crystal & theory & valence band offset E$_v$(film) − E$_v$(substrate) [eV] & conduction band offset E$_c$(film) − E$_c$(substrate) [eV] \\
\hline
trigonal Se(10$\bar{1}$0)/tetragonal ZnF$_2$(100) & r2SCAN+rVV10 with HSE06 band edges & 4.22 & -0.357 \\
α-CaF$_2$(110)/pyrochlore-type La$_2$Zr$_2$O$_7$(110) & r2SCAN+rVV10 with HSE06 band edges & -2.39 & 1.56 \\
orthorhombic AlGaN$_2$(010) [wurtzite (10-10)]/tetragonal MgF$_2$(110) & r2SCAN+rVV10 with HSE06 band edges & 4.41 & -0.837 \\
Pa-3 ZnSe2(100) on Fd-3m Ge(100) & r2SCAN+rVV10 with HSE06 band edges & -0.407 & 0.575 \\
trigonal Mg$_3$Sb$_2$(10$\bar{1}$1)/cubic KCl(100) & r2SCAN+rVV10 with HSE06 band edges & 4.49 & -1.59 \\
cubic GaP(100)/t-ZrO$_2$(100) & r2SCAN+rVV10 with HSE06 band edges & 3.46 & -0.0241 \\
eulytine-type Bi$_4$Ge$_3$O$_{12}$(100)/tetragonal K$_2$HgO$_2$(001) & r2SCAN+rVV10 with HSE06 band edges & -1.71 & -0.419 \\
R-3 BiI3(0001) on Fd-3m Si(111) & r2SCAN+rVV10 with HSE06 band edges & -0.553 & 0.333 \\